Cl substituting for Si at the coincidence interface of tetragonal MoSi2(110) with bcc Ta(110), one solute atom per 1.06 nm², matched at 3:7 surface cells, rotated by 24.7°, Ta strained by 1.4% and -3.1% by GGA-PBEsol (remark: the same calculation in r2SCAN missed its lab check; an idealized interface, with no sites tried inside the Ta; the conductor would break within itself first) → Rice-Wang ΔW_sep per solute, solute retained on the cleaved MoSi2 surface (< 0 embrittling) -2.98 eV
Re at a Σ = 5 (001) twist boundary in fcc Rh, solute coverage of one atom per 0.72 nm² by GGA-PBEsol (remark: only its sign in r2SCAN was checked against measurements) → Rice-Wang change in cleavage work per impurity atom (negative when embrittling), impurity at its minimum-energy site on either cleaved surface -0.15 eV
niobium at the coincidence-lattice interface of molybdenum (110) with the nitrogen-terminated (0001) face of WC-type TaN, 1 solute per 1.05 nm², 15:14 surface unit cell match, twist angle 0.4°, TaN strain 1.4% and -0.7% by r2SCAN meta-GGA (remark: this method missed its lab check; an idealized interface, with no sites tried inside the TaN; the fracture surfaces are metastable) → Rice-Wang ΔW_sep per solute, solute retained on the cleaved TaN surface (< 0 embrittling) -1.72 eV, ΔW_sep (solute on the TaN fracture surface) -0.26 J/m2
substitutional Mn on the Si site at the Si-terminated CoSi2(111)/N-terminated WC-type TaN(0001) coincidence interface, 1 solute per 0.86 nm², 7:12 surface unit cell match, twist angle 10.9°, TaN strain -2.2% and -2.2% by GGA-PBEsol (remark: the same calculation in r2SCAN missed its lab check; an idealized interface, with no sites tried inside the TaN; a lower structure may exist; the clean interface may be only metastable; the conductor would break within itself first; the fracture surfaces are metastable) → Rice-Wang ΔW_sep per solute, solute retained on the cleaved TaN surface (< 0 embrittling) 0.16 eV
Mn at the coincidence interface of Ir(111) with Si-terminated 3C-SiC(111), one solute atom per 0.77 nm², matched at 4:3 surface cells, rotated by 30°, SiC strained by 1.9% and 1.9% by r2SCAN meta-GGA (remark: this method missed its lab check; an idealized interface, with no sites tried inside the SiC; the conductor would break within itself first) → effect of solute on work of separation, per solute atom, Rice-Wang (positive = cohesion-enhancing, negative = embrittling), Ir-side fracture surface carrying the solute 0.03 eV, segregation-induced change in ideal work of fracture per unit area, solute ending up on the Ir fracture surface 0.01 J/m2
Co_Si substitutional defect at the coincidence-site interface of tetragonal-phase MoSi2(110) and Ti-terminated TiN(111), 1 solute per 0.71 nm², 4:9 surface unit cell match, twist angle 0.1°, TiN strain 0.9% and 0.6% by RPBE (remark: the same calculation in r2SCAN missed its lab check; an idealized interface, with no sites tried inside the TiN; the conductor would break within itself first) → Rice-Wang ΔW_sep per solute, solute retained on the cleaved TiN surface (< 0 embrittling) 0.54 eV
Cu at the coincidence boundary between Mo (110) and Ti (0001), A = 1.05 nm² per solute, coincidence lattice of 15:14 surface meshes, azimuthal rotation 0.4°, Ti strained by 1.4% and -0.6% by r2SCAN meta-GGA (remark: this method missed its lab check; an idealized interface, with no sites tried inside the Ti; the partner has distorted; may depend strongly on the coverage; the host has moments that may be an artifact) → effect of solute on work of separation, per solute atom, Rice-Wang (positive = cohesion-enhancing, negative = embrittling), Mo-side fracture surface carrying the solute 0.61 eV, segregation-induced change in ideal work of fracture per unit area, solute ending up on the Mo fracture surface 0.09 J/m2
Mo substituting for Al at the (112)[1-10] symmetric tilt grain boundary in θ-CuAl2, one solute atom per 0.83 nm² by r2SCAN meta-GGA (remark: not checked against measurements; the fracture surfaces are metastable) → Rice-Wang change in cleavage work per impurity atom (negative when embrittling), impurity at its minimum-energy site on either cleaved surface 0.25 eV, ΔW_sep per unit area with the solute on its preferred fracture surface, at the most stable site 0.05 J/m2, surface binding energy of the solute with respect to a substitutional site in bulk CuAl2, most stable site on either fracture surface, negative for binding -0.49 eV
interstitial O at the coincidence interface of IrAl(110) with O-terminated α-quartz SiO2(0001), 1 solute per 1.27 nm², 10:6 surface unit cell match, twist angle 0°, SiO2 strain 1.4% and -0.6% by RPBE (remark: the same calculation in r2SCAN missed its lab check; an idealized interface, with no sites tried inside the SiO2; the partner has distorted; may depend strongly on the coverage; the conductor would break within itself first; the fracture surfaces are metastable; the bare oxygen-rich face may have a lower form) → Rice-Wang ΔW_sep per solute, solute retained on the cleaved IrAl surface (< 0 embrittling) -1.95 eV
Co segregated to the coincidence interface between Mo(110) and Si-terminated 3C-SiC(111), 1 solute per 0.84 nm², 6:5 surface unit cell match, twist angle 19.5°, SiC strain 2.3% and 0.2% by GGA-PBEsol (remark: the same calculation in r2SCAN missed its lab check; an idealized interface, with no sites tried inside the SiC) → effect of solute on work of separation, per solute atom, Rice-Wang (positive = cohesion-enhancing, negative = embrittling), Mo-side fracture surface carrying the solute -0.19 eV
boron at the coincidence-lattice interface between the (0001) face of Ru and the (001) face of TiN, 1 solute per 1.01 nm², 16:11 surface unit cell match, twist angle 4.3°, TiN strain 3.1% and -0.2% by r2SCAN meta-GGA (remark: this method missed its lab check; an idealized interface, with no sites tried inside the TiN) → effect of solute on work of separation, per solute atom, Rice-Wang (positive = cohesion-enhancing, negative = embrittling), Ru-side fracture surface carrying the solute 0.35 eV, segregation-induced change in ideal work of fracture per unit area, solute ending up on the Ru fracture surface 0.06 J/m2
Cu substitution for Si at the (103)[010] symmetric tilt GB in C11b-type MoSi2, solute coverage of one atom per 0.99 nm² by r2SCAN meta-GGA (remark: not checked against measurements) → Rice-Wang change in cleavage work per impurity atom (negative when embrittling), impurity at its minimum-energy site on either cleaved surface 0.90 eV, ΔW_sep per unit area with the solute on its preferred fracture surface, at the most stable site 0.15 J/m2, surface binding energy of the solute with respect to a substitutional site in bulk MoSi2, most stable site on either fracture surface, negative for binding -0.22 eV
W substituting for Si at the Σ5 (310)[001] symmetric tilt grain boundary in fluorite NiSi2, solute coverage of one atom per 0.92 nm² by r2SCAN meta-GGA (remark: not checked against measurements; may depend strongly on the coverage; the fracture surfaces are metastable; the cut leaves faces that lie above the crystal's plain ones) → Rice-Wang change in cleavage work per impurity atom (negative when embrittling), impurity at its minimum-energy site on either cleaved surface 0.61 eV, ΔW_sep per unit area with the solute on its preferred fracture surface, at the most stable site 0.11 J/m2, free-surface segregation energy from its most stable form, off the lattice sites beside an empty Si site, in bulk NiSi2 (negative if bound) (solute at its most stable site on either fracture surface) -0.11 eV
substitutional Cu on the Ni sublattice at the NiAl(110)/N-terminated wurtzite AlN(000-1) coincidence interface, 1 solute per 0.93 nm², 8:11 surface unit cell match, twist angle 12.4°, AlN strain 3.7% and -2.7% by r2SCAN meta-GGA (remark: this method missed its lab check; an idealized interface, with no sites tried inside the AlN; the conductor would break within itself first) → Rice-Wang ΔW_sep per solute, solute retained on the cleaved NiAl surface (< 0 embrittling) -0.08 eV, ΔW_sep (solute on the NiAl fracture surface) -0.01 J/m2
Cu substitution for Si at the Si-terminated CoSi2(111) ∥ N-terminated wurtzite AlN(000-1) CSL interface, 1 solute per 1.10 nm², 9:13 surface unit cell match, twist angle 13.9°, AlN strain 0.7% and 0.7% by GGA-PBEsol (remark: the same calculation in r2SCAN missed its lab check; an idealized interface, with no sites tried inside the AlN; the conductor would break within itself first) → Rice-Wang ΔW_sep per solute, solute retained on the cleaved CoSi2 surface (< 0 embrittling) 0.83 eV
B at the coincidence interface of Ru(0001) with N-terminated wurtzite AlN(000-1), one solute atom per 0.76 nm², matched at 4:3 surface cells, rotated by 30°, AlN strained by 0.5% and 0.5% by r2SCAN meta-GGA (remark: this method missed its lab check; an idealized interface, with no sites tried inside the AlN; includes a transfer of charge that parted faces wouldn't have) → Rice-Wang ΔW_sep per solute, solute retained on the cleaved AlN surface (< 0 embrittling) -3.40 eV, ΔW_sep (solute on the AlN fracture surface) -0.72 J/m2